Y4Pt4GaSn5 (P1) by PET-MAD-S 1.6 (machine-learned potential) → shear modulus (Hill average) 39.37 GPa, Young's modulus (Hill average) 104.1 GPa, highest zone-centre vibration of the computed cell 185.2 cm⁻¹, energy of mixing from Y2Pt2Ga3 and Y2Pt2Sn3 in the C2/m structure 0.992 meV/atom, Poisson's ratio (Hill average) 0.322, longitudinal speed of sound in a polycrystal 3.915 km/s
Hf5Co4Zn (P4/mmm) by DFT (r2SCAN) (remark: doubtful) → shear modulus (Hill average) 78.60 GPa, Young's modulus (Hill average) 199.6 GPa, elastic constant C11 247.0 GPa, elastic constant C12 90.63 GPa, elastic constant C13 100.2 GPa, elastic constant C33 224.4 GPa
CsCo3O6 (C2/m) by SevenNet-l3i5 (machine-learned potential) → shear modulus (Hill average) 16.99 GPa, Young's modulus (Hill average) 45.64 GPa, Poisson's ratio (Hill average) 0.343, longitudinal speed of sound in a polycrystal 3.938 km/s, transverse speed of sound in a polycrystal 1.926 km/s, elastic Debye temperature 262.9 K
Fe5Ag3PtNi (Pmm2) by EAM (force field) → shear modulus (Hill average) 41.99 GPa, Young's modulus (Hill average) 114.0 GPa, highest zone-centre vibration of the computed cell 231.5 cm⁻¹, Poisson's ratio (Hill average) 0.357, longitudinal speed of sound in a polycrystal 4.270 km/s, transverse speed of sound in a polycrystal 2.014 km/s
FrK2H3 (P-3m1) by PET-MAD-S 1.6+D3(BJ) (machine-learned potential) → shear modulus (Hill average) 10.44 GPa, Young's modulus (Hill average) 25.57 GPa, elastic constant C11 28.88 GPa, elastic constant C12 8.21 GPa, elastic constant C13 9.92 GPa, elastic constant C33 25.19 GPa
RbTlI2 (R-3m) by DFT (r2SCAN) → shear modulus (Hill average) 5.82 GPa, Young's modulus (Hill average) 15.28 GPa, elastic constant C11 21.00 GPa, elastic constant C12 7.63 GPa, elastic constant C13 11.73 GPa, elastic constant C33 17.51 GPa
In3Ga5N4As4 (P3m1) by DFT (PBEsol) → shear modulus (Hill average) 38.07 GPa, Young's modulus (Hill average) 99.65 GPa, elastic constant C11 134.4 GPa, elastic constant C12 55.39 GPa, elastic constant C13 56.26 GPa
RuRh2Ga3 (P4/mmm) by PET-MAD-S 1.6 (machine-learned potential) → shear modulus (Hill average) 82.42 GPa, Young's modulus (Hill average) 215.2 GPa, elastic constant C11 287.3 GPa, elastic constant C12 142.1 GPa, elastic constant C13 120.7 GPa, elastic constant C33 320.6 GPa
BeZn2Hg2Te5 (Pm) by PET-OMAD-S (machine-learned potential) → shear modulus (Hill average) 17.90 GPa, Young's modulus (Hill average) 47.60 GPa, highest zone-centre vibration of the computed cell 463.3 cm⁻¹, energy of mixing from BeZn4Te5 and BeHg4Te5 in the R3m structure 6.635 meV/atom, Poisson's ratio (Hill average) 0.329, longitudinal speed of sound in a polycrystal 3.246 km/s
Zr4Ag3AuZn8 (Imm2) by PET-OMAD-S (machine-learned potential) → shear modulus (Hill average) 44.94 GPa, Young's modulus (Hill average) 119.0 GPa, highest zone-centre vibration of the computed cell 217.2 cm⁻¹, energy of mixing from ZrAuZn2 and ZrAgZn2 in the Cmcm structure 0.484 meV/atom, Poisson's ratio (Hill average) 0.324, longitudinal speed of sound in a polycrystal 4.409 km/s
Ag4Zn4AlGa3Te12 (P1) by PET-OMat-S (machine-learned potential) → shear modulus (Hill average) 16.80 GPa, Young's modulus (Hill average) 44.30 GPa, highest zone-centre vibration of the computed cell 311.7 cm⁻¹, energy of mixing from AgZnGaTe3 and AgZnAlTe3 in the Cm structure -0.028 meV/atom, Poisson's ratio (Hill average) 0.319, longitudinal speed of sound in a polycrystal 3.393 km/s
Ba5CaMg4 (P4/mmm) by MACE-MPA-0 (machine-learned potential) → shear modulus (Hill average) 11.68 GPa, Young's modulus (Hill average) 28.35 GPa, elastic constant C11 25.56 GPa, elastic constant C12 11.16 GPa, elastic constant C13 12.48 GPa, elastic constant C33 25.30 GPa
La6NSe3S2 (C2/m) by PET-OMAD-S (machine-learned potential) → shear modulus (Hill average) 26.89 GPa, Young's modulus (Hill average) 71.96 GPa, Poisson's ratio (Hill average) 0.338, longitudinal speed of sound in a polycrystal 4.150 km/s, transverse speed of sound in a polycrystal 2.051 km/s, elastic Debye temperature 234.9 K
TiTaGe (I4/mmm) by PET-OMat-S (machine-learned potential) → shear modulus (Hill average) 33.87 GPa, Young's modulus (Hill average) 94.14 GPa, elastic constant C11 168.3 GPa, elastic constant C12 163.8 GPa, elastic constant C13 82.12 GPa, elastic constant C33 292.2 GPa
CoPdNi2 (P-6m2) by EAM (force field) → shear modulus (Hill average) 53.67 GPa, Young's modulus (Hill average) 144.1 GPa, elastic constant C11 241.0 GPa, elastic constant C12 135.7 GPa, elastic constant C13 94.19 GPa, elastic constant C33 244.9 GPa
Sc3NiAl3Si2 (P-62m) by PET-OMat-S (machine-learned potential) → shear modulus (Hill average) 69.93 GPa, Young's modulus (Hill average) 170.7 GPa, elastic constant C11 179.7 GPa, elastic constant C12 58.11 GPa, elastic constant C13 66.05 GPa, elastic constant C33 177.7 GPa
Zr3CoNi2Al3 (P-62m) by PET-OMat-S (machine-learned potential) → shear modulus (Hill average) 54.64 GPa, Young's modulus (Hill average) 144.0 GPa, elastic constant C11 200.6 GPa, elastic constant C12 78.16 GPa, elastic constant C13 117.0 GPa, elastic constant C33 159.6 GPa
VAu3 (P4/nmm) by SevenNet-l3i5 (machine-learned potential) (remark: doubtful: it relaxed to a cell whose proportions differ from the given one's by over 8%) → shear modulus (Hill average) 17.55 GPa, Young's modulus (Hill average) 50.72 GPa, elastic constant C11 170.5 GPa, elastic constant C12 159.3 GPa, elastic constant C13 144.7 GPa, elastic constant C33 155.2 GPa
InGaCrAlO6 (R3) by DFT (PBEsol) → shear modulus (Hill average) 101.7 GPa, Young's modulus (Hill average) 262.3 GPa, elastic constant C11 375.9 GPa, elastic constant C12 167.0 GPa, elastic constant C13 129.9 GPa, elastic constant C33 292.3 GPa
Sc6Pb2S (P-3m1) by MACE-MPA-0 (machine-learned potential) → shear modulus (Hill average) 27.70 GPa, Young's modulus (Hill average) 72.87 GPa, elastic constant C11 104.6 GPa, elastic constant C12 52.51 GPa, elastic constant C13 43.20 GPa, elastic constant C33 104.5 GPa
TaNb5Co7 (R3m) by PET-OMat-S (machine-learned potential) → shear modulus (Hill average) 89.59 GPa, Young's modulus (Hill average) 233.1 GPa, elastic constant C11 331.9 GPa, elastic constant C12 132.4 GPa, elastic constant C13 121.8 GPa, elastic constant C33 338.5 GPa
Fe2Pt3Ni (P4/mmm) by PET-OMat-S (machine-learned potential) → shear modulus (Hill average) 84.34 GPa, Young's modulus (Hill average) 217.4 GPa, elastic constant C11 313.7 GPa, elastic constant C12 55.70 GPa, elastic constant C13 136.7 GPa, elastic constant C33 262.5 GPa
inverse perovskite Ba3PbO (Pm-3m) by MACE-MPA-0 (machine-learned potential) → shear modulus (Hill average) 20.26 GPa, Young's modulus (Hill average) 50.85 GPa, elastic constant C11 61.15 GPa, elastic constant C12 21.27 GPa, elastic constant C44 20.48 GPa, Poisson's ratio (Hill average) 0.255
Sc2RuCo (P4/mmm) by PET-OMat-S (machine-learned potential) → shear modulus (Hill average) 49.60 GPa, Young's modulus (Hill average) 131.2 GPa, elastic constant C11 210.1 GPa, elastic constant C12 79.88 GPa, elastic constant C13 81.05 GPa, elastic constant C33 206.1 GPa
Ag4AlGa3S8 (C2) by PET-OMAD-S (machine-learned potential) → shear modulus (Hill average) 20.24 GPa, Young's modulus (Hill average) 55.32 GPa, highest zone-centre vibration of the computed cell 427.8 cm⁻¹, energy of mixing from AgGaS2 and AgAlS2 in the I-42d structure 0.539 meV/atom, Poisson's ratio (Hill average) 0.367, longitudinal speed of sound in a polycrystal 4.575 km/s
Fe2P-type Pd2Si by hybrid DFT (HSE06) (remark: doubtful) → shear modulus (Hill average) 61.61 GPa, Poisson's ratio (Hill average) 0.358, longitudinal speed of sound in a polycrystal 5.410 km/s, transverse speed of sound in a polycrystal 2.541 km/s, elastic Debye temperature 353.5 K; vs experiment: Debye temperature = 337 K (calorimetric, low-temperature specific heat)
Sc5CuSe8 (F-43m) by PET-MAD-S 1.6 (machine-learned potential) → shear modulus (Hill average) 21.86 GPa, Young's modulus (Hill average) 58.79 GPa, elastic constant C11 82.82 GPa, elastic constant C12 53.34 GPa, elastic constant C44 28.46 GPa, highest zone-centre vibration of the computed cell 290.7 cm⁻¹
MgRh4Ge6 (I-42m) by PET-OMAD-S (machine-learned potential) → shear modulus (Hill average) 55.67 GPa, Young's modulus (Hill average) 147.5 GPa, elastic constant C11 228.9 GPa, elastic constant C12 91.67 GPa, elastic constant C13 93.58 GPa, elastic constant C33 247.5 GPa
Mg2HgSe3 (Cc) by MACE-MPA-0+D3(BJ) (machine-learned potential) → shear modulus (Hill average) 15.11 GPa, Young's modulus (Hill average) 41.05 GPa, highest zone-centre vibration of the computed cell 283.3 cm⁻¹, Poisson's ratio (Hill average) 0.359, longitudinal speed of sound in a polycrystal 3.726 km/s, transverse speed of sound in a polycrystal 1.749 km/s
CaLaCo4As4 (P4/mmm) by PET-OMat-S (machine-learned potential) → shear modulus (Hill average) 43.09 GPa, Young's modulus (Hill average) 110.8 GPa, elastic constant C11 177.8 GPa, elastic constant C12 43.90 GPa, elastic constant C13 68.31 GPa, elastic constant C33 89.91 GPa
TaMo7W (Imm2) by SevenNet-0 (machine-learned potential) → shear modulus (Hill average) 30.33 GPa, Young's modulus (Hill average) 87.35 GPa, highest zone-centre vibration of the computed cell 195.9 cm⁻¹, energy of mixing from TaW8 and TaMo8 in the I4/mmm structure -5.735 meV/atom, Poisson's ratio (Hill average) 0.440, longitudinal speed of sound in a polycrystal 4.894 km/s
Y2TiMnGa2B (Cm) by MACE-MPA-0 (machine-learned potential) → shear modulus (Hill average) 30.95 GPa, Young's modulus (Hill average) 79.13 GPa, highest zone-centre vibration of the computed cell 455.2 cm⁻¹, energy of mixing from Y2Mn2Ga2B and Y2Ti2Ga2B in the C2/m structure -17.62 meV/atom, Poisson's ratio (Hill average) 0.278, longitudinal speed of sound in a polycrystal 4.298 km/s